{"compound": "InVF4", "space_group": "C2/c", "system": "(31-1) surface, ending in F over F and F, from the bulk band edges", "method": "r2SCAN+U", "ionization potential [eV]": 5.1}
{"compound": "LaFeN2", "space_group": "P3_121, no. 152", "system": "(0001) slab, a half-occupied layer of La termination above N, from the bulk band edges", "method": "HSE", "ionization potential [eV]": 4.0}
{"compound": "yttrium hydroxysulfate (Y(SO4)(OH))", "space_group": "P2_1/c, no. 14", "system": "(100) slab, OH termination above O and O, from the bulk band edges", "method": "HSE", "ionization potential [eV]": 8.8}
{"compound": "Cu2CdSiSe4", "space_group": "I-42m, no. 121", "system": "(102) slab, Se termination above Cu2CdSiSe2, from the bulk band edges", "method": "HSE", "ionization potential [eV]": 5.8}
{"compound": "Ag5BiO4", "space_group": "P2_1/c, no. 14", "system": "(10-1) slab, a half-occupied layer of Ag termination above O, O, Ag2Bi, Ag2O4, Ag2Bi, O, O and 4 Ag, from the bulk band edges", "method": "r²SCAN", "ionization potential [eV]": 5.0}
{"compound": "barium cuprate (BaCuO2)", "space_group": "Cmcm, no. 63", "system": "(001) slab, BaCuO2 termination above BaCuO2, pattern: 2 of 2 that end so, from the bulk band edges", "method": "r²SCAN", "ionization potential [eV]": 3.6}
{"compound": "copper selenate (CuSeO4)", "space_group": "P2_1/m, no. 11", "system": "(001) slab, O (out of SeO) termination above Se (out of SeO) and 2 O, from the bulk band edges", "method": "r²SCAN", "ionization potential [eV]": 8.9}
{"compound": "Al4B6O15", "space_group": "R3, no. 146", "system": "(10-10) slab, 2 O termination above B3O3 (out of B4O4), Al, B, O, 2 O (out of BO2) and O, from the bulk band edges", "method": "HSE", "ionization potential [eV]": 8.8}
{"compound": "KLi3GeO4", "space_group": "P-1, no. 2", "system": "(111) slab, 2 Li termination above Li, from the bulk band edges", "method": "HSE", "ionization potential [eV]": 5.6}
{"compound": "HgZnTe2", "space_group": "I-42d", "system": "(102) surface, ending in Te over Hg2Zn2Te2, from the bulk band edges", "method": "r2SCAN+rVV10", "ionization potential [eV]": 5.2}
{"compound": "YCuOSe", "space_group": "P4/nmm, no. 129", "system": "(101) slab, Y termination above CuO, from the bulk band edges", "method": "HSE", "ionization potential [eV]": 3.7}
{"compound": "HgZn2Se3", "space_group": "Cc, no. 9", "system": "(33-1) slab, Se termination above HgZn2Se2, from the bulk band edges", "method": "r2SCAN+rVV10", "ionization potential [eV]": 5.8}